First-principles data

formula  space group  system  theory  remark  result
excess Co atom in non-crystalline La<sub>2</sub>Hf<sub>2</sub>O<sub>7</sub>  -  charge -1, mean over cells' lowest sites  r2SCAN meta-GGA  a learned potential made the glass  Bader charge of Co -0.16 e; net spin moment 0.0 μB
GaN  -  pair made of Al on the Ga site and Be on the Ga site, charge 0, spin 1/2, about Cs symmetry, nucleus: Ga with 4 N at 1.93 to 1.95 Å, 1.94 Å from the atom with the most spin, mean of 2 alike  HSE06 hybrid DFT  -  quadrupole coupling eQVzz/h of ⁶⁹Ga 14.5 MHz; field-gradient asymmetry η 0.16; net spin on the atom (in its Voronoi cell) -0.006 electrons; net s spin on the atom (in its PAW sphere) -0.005 electrons; net p spin on the atom (in its PAW sphere) -0.011 electrons; net d spin on the atom (in its PAW sphere) 0.008 electrons
α-cristobalite SiO<sub>2</sub>(101) slab bearing 4.9 single silanols (≡Si-OH) per square nanometer of surface  -  band of the bend of OH bonded to Si (one mode per cell) at the reacting site after the step Hf-O-H* + Hf(NMe2)4 → Hf-O-Hf(NMe2)3* + HNMe2 (earlier: HfCl4 binds at O-H and loses Cl as HCl, then H2O replaces the grafted group's Cl with OH, releasing HCl (three times)), 1.6 nm² cell  rev-vdW-DF2  not checked against measurements; the product may have lower forms  infrared intensity (per cell, field normal to the surface) 11 km/mol
amorphous In-Ga mixed oxide with a molar In-to-Ga ratio of 2:1  -  O atom (neighbours Ga at 1.86 Å (which has 4 O), In at 2.10 Å (5 O), In at 2.14 Å (6 O)), defect-free, quenched sample 8  r2SCAN meta-GGA  not checked against measurements; a learned potential made the glass  initial-state O 1s binding-energy shift (relative to its element's mean in the defect-free film) -0.16 eV
bare (0001)-oriented cobalt surface  -  surface Co atom (bonded to 9 Co, and to 2 C and Co of the adsorbate; 0.3 Å above the adsorbate-free surface's top heavy atom) beside the adsorbed product of the step CCTBA → CO* + C11H10Co2O5* (CCTBA dissociates at its Co-C bond), coverage 1.19 per nm²  RPBE ΔSCF on r²SCAN+rVV10 geometries  its lab check passed, but had no case like this; the product may have lower forms; about the mean of a spin-split line  core-level Co 2p3/2 binding-energy shift (relative to the substrate's own line) -0.35 eV
AlN(10-10) slab with a single H adsorbed on every top-layer N and a single NH<sub>2</sub> on every top-layer Al  -  band of the antisymmetric N-H stretch of weakly hydrogen-bonded NH2 bonded to Hf (one mode per cell) at the reacting site before the step N-H* + N-Hf(NH2)3* → (N)2Hf(NH2)2* + NH3 (earlier: HfCl4 binds at N-H and loses Cl as HCl, then NH3 replaces the grafted group's Cl with NH2, releasing HCl (three times)), 0.9 nm² cell  rev-vdW-DF2  -  mean length of the stretching bonds 1.024 Å
bare (110)-oriented molybdenum surface  -  N atom (bonded to H and 2 C, and to Mo of the surface) of intact adsorbed HNEt2, coverage 0.89 per nm²  r²SCAN ΔSCF on r²SCAN+rVV10 geometries  its lab check passed, but had no case like this  core-level N 1s binding energy (from the Fermi level, calibrated to one measured line) 399.84 eV
sphalerite-structure AlN:(In,Y) with 16.7 at.% In and 16.7 at.% Y relative to all cations  -  stress-free, one quasi-random Al32In8Y8N48 cell  DFT (PBEsol)  not checked against measurements  lattice constant a 4.611 Å
post-reactive complex in the gas-phase abstraction reaction of F atoms with SiH<sub>3</sub>N(CH<sub>3</sub>)<sub>2</sub> to give SiH<sub>2</sub>N(CH<sub>3</sub>)<sub>2</sub> and HF  -  doublet  PW6B95-D3(BJ)//ωB97X-D3(BJ)  not checked against measurements  enthalpy at 298 K relative to the separated reactants -220.4 kJ/mol
Co adatom on monolayer WS<sub>2</sub>, biaxial tensile strain ε = 3%, single-adatom limit  -  -  transition-state theory on rev-vdW-DF2 with r²SCAN+rVV10's prefactor  the same calculation in r2SCAN+rVV10 missed its lab check on barriers  rate per path of hopping in the easiest direction (25 °C) 0.19 s⁻¹; rate per path of hopping in the easiest direction (100 °C) 92 s⁻¹; rate per path of hopping in the easiest direction (250 °C) 110000 s⁻¹; rate per path of hopping in the easiest direction (400 °C) 5.3e+06 s⁻¹
antimony cluster (n = 5) on a monolayer MoTe<sub>2</sub> support  -  lowest flat-lying form  r²SCAN+rVV10  -  shortest Sb-Sb distance within the cluster 2.68 Å; shortest distance to a surface Te atom 3.69 Å; net Bader charge on the cluster -0.01 e; net Hirshfeld spin moment on the cluster 0.8 μB; adhesion energy against the free cluster frozen in this shape (positive if bound) 1.05 eV
diamond cubic Si  Fd-3m  Au on Si's site next to Sn on Si's site, net spin 2 μB at charge +1 and 1 μB at charge 0  HISS  the spin is unsure; this method missed its lab check  transition level above valence band (+1/0) 0.46 eV; transition level below conduction band (+1/0) 0.96 eV
baddeleyite-type HfO<sub>2</sub>  -  pair made of Y on the Hf site and an O vacancy, on the O site with 3 Hf neighbours at a mean 2.08 Å, net spin 1 μB at charge 0 and 0 μB at charge -1  DD-r²SCAN  such values missed their lab check  vertical emission energy if radiative (electron capture at charge 0) 0.61 eV; vertical photoionization energy (electron release from charge -1) 2.50 eV
VSi2  P6222  F trapped at a vacancy of V, F next to 3 Si, including the vacancy's formation, F taken from F2 gas, removed V referred to the pure element  PBEsol on rescaled r²SCAN geometries  not checked against measurements  solution energy (without zero-point energy) 1.96 eV; solution energy (with zero-point energy from r2SCAN) 1.98 eV
α-Al<sub>2</sub>O<sub>3</sub>  -  pair made of Ca on the Al site and Ca on the Al site, charge -1, spin 1/2, about C1 symmetry, nucleus: Al with 6 O at 1.84 to 1.99 Å, 1.85 Å from the atom with the most spin  HSE06 hybrid DFT  the isotropic part lacks core polarization  isotropic ²⁷Al hyperfine coupling a -12.1 MHz; axial ²⁷Al hyperfine coupling b (A∥ = a + 2b) 1.00 MHz
diffusion of the interstitial O along the (211) twin boundary in C11b MoSi2  -  -  r2SCAN meta-GGA  not checked against measurements  migration barrier (along [1-20]) 1.11 eV; migration barrier (along [21-5]) 1.11 eV; migration barrier in the easiest direction minus the bulk's 0.25 eV; migration barrier in the easiest direction minus the bulk's, plus the segregation energy -1.90 eV
a-In–Ga–Zn–O with cation ratio In:Ga:Zn = 1:3:6  -  O atom (neighbours Ga at 1.77 Å (which has 4 O), Zn at 1.92 Å (4 O), Zn at 2.11 Å (4 O); 2.22 Å from the defect) at an O vacancy holding one H (charge +1; as H on metal; the missing O was bonded to 2 Ga and 2 Zn; nearest metals Zn at 1.8 Å, Ga at 1.9 Å, Ga at 2.4 Å, Zn at 2.4 Å and Ga at 3.5 Å)  HSE06 on r²SCAN geometries  such values missed their lab check; a learned potential made the glass  quadrupole coupling C_Q of ¹⁷O -4.37 MHz; field-gradient asymmetry η 0.78
MgZnO<sub>2</sub>  Pmc2<sub>1</sub>  Nb on the Zn site, an ordered alloy, in the growth that favours it most, with chemical potentials relative to the elements of -2.41 eV for Nb and 0 eV for Zn  r²SCAN with HSE06 band edges  the host itself is unstable; the chemical potentials are unsure; an unsure finite-size correction; not checked against measurements  formation energy with Fermi level at valence band top (charge +3) -5.71 eV; formation energy with Fermi level at valence band top (charge +2) -3.43 eV; formation energy with Fermi level in mid gap 0.09 eV
CH<sub>3</sub>OH* → CH<sub>3</sub>O* + H* step on the (0001) facet of Ru precovered with 0.6 p-cymene per nm²  -  1.59 nm² cell, cymene: p-cymene  harmonic transition-state theory on r²SCAN+rVV10//rev-vdW-DF2  the same calculation in rev-vdW-DF2 missed its lab check on clean surfaces' barriers; any barrier to entering the layer is left out  log10 of the reaction probability per collision from the gas (300 °C, if the layer doesn't block it) -1.0
MnCl<sub>2</sub>(10-14)  -  top Mn atom (originally bonded to 5 Cl) carrying 1 PEt3, 1.58 nm² cell  r²SCAN+rVV10  -  Bader charge of the Mn atom 1.36 e; total Bader charge of the ligands 0.16 e; outward displacement of the Mn atom 0.32 Å; length of the Mn atom's shortest bond to the surface 2.47 Å; number of the Mn atom's remaining bonds to the surface 5
conversion of 5 Ti(C<sub>6</sub>H<sub>6</sub>)<sub>2</sub> and 9 SiH<sub>2</sub>Cl<sub>2</sub> gas molecules into one formula unit of solid Ti<sub>5</sub>Si<sub>3</sub> plus 10 C<sub>6</sub>H<sub>6</sub>, 6 SiHCl<sub>3</sub> and 6 H<sub>2</sub> in the gas phase  -  -  ωB97M-V with measured sublimation enthalpies and rev-vdW-DF2's formation energy of the solid  this method missed its lab check  reaction enthalpy at 298 K -11.05 eV
amorphous Ga-Zn mixed oxide with a molar Ga-to-Zn ratio of 1:1  -  O atom (bonded to 2 Ga and 1 Zn; 2.80 Å from the defect) at an O vacancy holding two H (charge 0; as two H on metals; the missing O was bonded to 1 Ga and 2 Zn; nearest metals Ga at 1.8 Å, Zn at 2.0 Å, Zn at 2.1 Å, Zn at 2.8 Å and Zn at 3.7 Å)  HSE06 on r²SCAN geometries  such values missed their lab check; a learned potential made the glass  quadrupole coupling C_Q of ¹⁷O 4.53 MHz
rhombohedral perovskite LaAlO<sub>3</sub>  -  pair made of N on the O site and Sr on the La site, charge +2, C1 symmetry, local vibrational mode: the highest of 3 found about its light atoms  r2SCAN meta-GGA  its lab check passed, but had no case like this  isotope shift of the harmonic wavenumber (¹⁵N in place of ¹⁴N at the defect's N) -10.6 cm-1
gas-phase protolysis NbCp(CO)4 + HCOOH → Nb(HCOO)(CO)4 + CpH  -  -  transition-state theory with Eckart tunneling on ωB97M-V//ωB97X-D3(BJ)  this method missed its lab check on rates  log10 of the reaction probability per collision (100 °C, high-pressure limit) -27.3; log10 of the reaction probability per collision (200 °C, high-pressure limit) -22.9; log10 of the reaction probability per collision (300 °C, high-pressure limit) -19.9; log10 of the reaction probability per collision (400 °C, high-pressure limit) -17.8